DFT results

Q: What does r2SCAN+U give for CoMg14O16V (space group P4/mmm, No. 123)?
A: The Mg RMS displacement per axis at 0 K is 0.047 Å, the Co RMS displacement per axis at 0 K is 0.038 Å, the V RMS displacement per axis at 0 K is 0.036 Å and the O RMS displacement per axis at 0 K is 0.051 Å.

Q: What does r2SCAN give for NaGeNbO5 (space group P21/c)?
A: The Na RMS displacement per axis at 0 K is 0.072 Å, the Ge RMS displacement per axis at 0 K is 0.036 Å, the Nb RMS displacement per axis at 0 K is 0.033 Å and the O RMS displacement per axis at 0 K is 0.059 Å.

Task: estimate the r2SCAN result for K2Li14O14Zr3 (space group Immm, No. 71).
Answer: K RMS displacement per axis at 0 K 0.069 Å, Li RMS displacement per axis at 0 K 0.079 Å, Zr RMS displacement per axis at 0 K 0.033 Å and O RMS displacement per axis at 0 K 0.057 Å

Q: What does r2SCAN give for SrCaLaSbO6 (space group Pc)?
A: The Sr RMS displacement per axis at 0 K is 0.041 Å, the Ca RMS displacement per axis at 0 K is 0.043 Å, the La RMS displacement per axis at 0 K is 0.034 Å, the Sb RMS displacement per axis at 0 K is 0.029 Å and the O RMS displacement per axis at 0 K is 0.059 Å.

Q: What does r2SCAN give for Pd4S (space group P-42_1c, No. 114)?
A: The Pd RMS displacement per axis at 0 K is 0.039 Å and the S RMS displacement per axis at 0 K is 0.049 Å.

Task: estimate the r2SCAN+U result for FeMgO4Rh (space group P4_122, No. 91).
Answer: Mg RMS displacement per axis at 0 K 0.048 Å, Fe RMS displacement per axis at 0 K 0.038 Å, Rh RMS displacement per axis at 0 K 0.029 Å and O RMS displacement per axis at 0 K 0.051 Å

Task: estimate the r2SCAN+U result for NiO6RhSr2 (space group I4/m, No. 87).
Answer: Sr RMS displacement per axis at 0 K 0.042 Å, Ni RMS displacement per axis at 0 K 0.038 Å, Rh RMS displacement per axis at 0 K 0.030 Å and O RMS displacement per axis at 0 K 0.061 Å

Task: estimate the r2SCAN+U result for O7SrV3 (space group Pnma, No. 62).
Answer: Sr RMS displacement per axis at 0 K 0.043 Å, V RMS displacement per axis at 0 K 0.039 Å and O RMS displacement per axis at 0 K 0.061 Å

Q: What does r2SCAN+U give for Ca2VO3 (space group Immm)?
A: The Ca RMS displacement per axis at 0 K is 0.043 Å, the V RMS displacement per axis at 0 K is 0.041 Å and the O RMS displacement per axis at 0 K is 0.055 Å.

Task: estimate the r2SCAN result for Ir7Ta (space group Fm-3m, No. 225).
Answer: Ta RMS displacement per axis at 0 K 0.026 Å and Ir RMS displacement per axis at 0 K 0.026 Å

Q: What does r2SCAN give for CdSc2S4 (space group Fd-3m)?
A: The Cd RMS displacement per axis at 0 K is 0.043 Å, the Sc RMS displacement per axis at 0 K is 0.048 Å and the S RMS displacement per axis at 0 K is 0.051 Å.

Task: estimate the r2SCAN+U result for CoF6Si (space group R-3, No. 148).
Answer: Co RMS displacement per axis at 0 K 0.042 Å, Si RMS displacement per axis at 0 K 0.042 Å and F RMS displacement per axis at 0 K 0.060 Å

Task: estimate the r2SCAN+rVV10 result for C8H6O6Pb (space group P-1, No. 2).
Answer: Pb RMS displacement per axis at 0 K 0.038 Å, H RMS displacement per axis at 0 K 0.132 Å, C RMS displacement per axis at 0 K 0.058 Å and O RMS displacement per axis at 0 K 0.070 Å

Task: estimate the r2SCAN result for pyrochlore Dy2O7Tc2.
Answer: Dy RMS displacement per axis at 0 K 0.033 Å, Tc RMS displacement per axis at 0 K 0.030 Å and O RMS displacement per axis at 0 K 0.054 Å

Task: estimate the r2SCAN+U result for BCr3O6 (space group Pnma, No. 62).
Answer: Cr RMS displacement per axis at 0 K 0.035 Å, B RMS displacement per axis at 0 K 0.049 Å and O RMS displacement per axis at 0 K 0.049 Å

Task: estimate the r2SCAN result for B6BrK3O10 (space group R3m, No. 160).
Answer: K RMS displacement per axis at 0 K 0.060 Å, B RMS displacement per axis at 0 K 0.052 Å, O RMS displacement per axis at 0 K 0.057 Å and Br RMS displacement per axis at 0 K 0.055 Å

Q: What does r2SCAN give for LiSe2Zr (space group P-3m1, No. 164)?
A: The Li RMS displacement per axis at 0 K is 0.103 Å, the Zr RMS displacement per axis at 0 K is 0.045 Å and the Se RMS displacement per axis at 0 K is 0.042 Å.

Q: What does r2SCAN give for Ge2K2O7Zr (space group C2/c, No. 15)?
A: The K RMS displacement per axis at 0 K is 0.063 Å, the Zr RMS displacement per axis at 0 K is 0.034 Å, the Ge RMS displacement per axis at 0 K is 0.036 Å and the O RMS displacement per axis at 0 K is 0.062 Å.

Task: estimate the r2SCAN+U result for BiCrO6Ti (space group P4_2nm, No. 102).
Answer: Bi RMS displacement per axis at 0 K 0.027 Å, Cr RMS displacement per axis at 0 K 0.036 Å, Ti RMS displacement per axis at 0 K 0.040 Å and O RMS displacement per axis at 0 K 0.054 Å

Task: estimate the r2SCAN result for Y2Zn17 (space group R-3m, No. 166).
Answer: Y RMS displacement per axis at 0 K 0.039 Å and Zn RMS displacement per axis at 0 K 0.046 Å

Task: estimate the r2SCAN+rVV10 result for BaSnF4 (space group P4/nmm).
Answer: Ba RMS displacement per axis at 0 K 0.040 Å, Sn RMS displacement per axis at 0 K 0.039 Å and F RMS displacement per axis at 0 K 0.072 Å

Q: What does r2SCAN give for O7SrV2Zn (space group P2_1/c, No. 14)?
A: The Sr RMS displacement per axis at 0 K is 0.041 Å, the Zn RMS displacement per axis at 0 K is 0.044 Å, the V RMS displacement per axis at 0 K is 0.039 Å and the O RMS displacement per axis at 0 K is 0.063 Å.

Task: estimate the r2SCAN+U result for ilmenite-type MnO3Zn.
Answer: Zn RMS displacement per axis at 0 K 0.042 Å, Mn RMS displacement per axis at 0 K 0.034 Å and O RMS displacement per axis at 0 K 0.052 Å

Task: estimate the r2SCAN+U result for F2MgMnO8P2V (space group P-1, No. 2).
Answer: Mg RMS displacement per axis at 0 K 0.051 Å, Mn RMS displacement per axis at 0 K 0.046 Å, V RMS displacement per axis at 0 K 0.038 Å, P RMS displacement per axis at 0 K 0.039 Å, O RMS displacement per axis at 0 K 0.059 Å and F RMS displacement per axis at 0 K 0.059 Å

Q: What does r2SCAN+U give for CoLaO4Sr (space group I4mm, No. 107)?
A: The Sr RMS displacement per axis at 0 K is 0.037 Å, the La RMS displacement per axis at 0 K is 0.031 Å, the Co RMS displacement per axis at 0 K is 0.033 Å and the O RMS displacement per axis at 0 K is 0.057 Å.

Task: estimate the r2SCAN result for BaRhGe3 (space group I4mm).
Answer: Ba RMS displacement per axis at 0 K 0.036 Å, Rh RMS displacement per axis at 0 K 0.036 Å and Ge RMS displacement per axis at 0 K 0.044 Å

Q: What does r2SCAN+rVV10 give for K2Na(CO3)(HCO3)·2H2O (space group Pnma)?
A: The K RMS displacement per axis at 0 K is 0.063 Å, the Na RMS displacement per axis at 0 K is 0.071 Å, the H RMS displacement per axis at 0 K is 0.134 Å, the C RMS displacement per axis at 0 K is 0.059 Å and the O RMS displacement per axis at 0 K is 0.075 Å.

Q: What does r2SCAN+U give for Ba3Fe2TeO9 (space group P63mc)?
A: The Ba RMS displacement per axis at 0 K is 0.036 Å, the Fe RMS displacement per axis at 0 K is 0.039 Å, the Te RMS displacement per axis at 0 K is 0.029 Å and the O RMS displacement per axis at 0 K is 0.060 Å.

Task: estimate the r2SCAN result for Ba4GaO8Sb (space group Cmmm, No. 65).
Answer: Ba RMS displacement per axis at 0 K 0.035 Å, Ga RMS displacement per axis at 0 K 0.039 Å, Sb RMS displacement per axis at 0 K 0.029 Å and O RMS displacement per axis at 0 K 0.060 Å

Q: What does r2SCAN give for GeNa5P3 (space group P2_1/c, No. 14)?
A: The Na RMS displacement per axis at 0 K is 0.075 Å, the Ge RMS displacement per axis at 0 K is 0.043 Å and the P RMS displacement per axis at 0 K is 0.056 Å.

Q: What does r2SCAN give for Al2P4Sr3 (space group C2/c, No. 15)?
A: The Sr RMS displacement per axis at 0 K is 0.045 Å, the Al RMS displacement per axis at 0 K is 0.051 Å and the P RMS displacement per axis at 0 K is 0.051 Å.

Task: estimate the r2SCAN result for NaLaTiO4 (space group P4/nmm).
Answer: Na RMS displacement per axis at 0 K 0.076 Å, La RMS displacement per axis at 0 K 0.033 Å, Ti RMS displacement per axis at 0 K 0.038 Å and O RMS displacement per axis at 0 K 0.063 Å